Simulation summary

Br₈Nb₄S₉ in I4mm was studied in r2SCAN+rVV10, where its electric field gradient (EFG) V_zz at niobium nuclei equals 4.48 ×10²¹ V/m², its EFG asymmetry (Nb) equals 0.18, its magnitude of the Nb quadrupole coupling constant equals 34.6 MHz and its frequency of the uppermost Nb NQR line equals 5.76 MHz.
Ca2PdCu3Ga4 in P-4m2 was studied in r2SCAN meta-GGA, where its spectral width of the hyperbolic regime equals 0.00 eV and its avg. Im ε_inter for λ from 800 to 2500 nm equals 43.
the Mg-Au-Ga compound MgAuGa₅ in P4/mmm was studied in r2SCAN meta-GGA, where its plasma frequency equals 7.77 eV, its v_F,rms equals 11.0 ×10⁵ m/s, its ρ_0λ product equals 9.50 ×10⁻¹⁶ Ω m², its minimum plasma frequency equals 7.54 eV, its plasma frequency along the direction where it is highest equals 7.89 eV and its ρλ along the most favorable axis equals 9.42 ×10⁻¹⁶ Ω m².
Within HSE06 hybrid DFT, sodium barium neptunium oxide (Na₃Ba₂NpO₆) in C2/m is found to have a calculated band gap of 2.98 eV.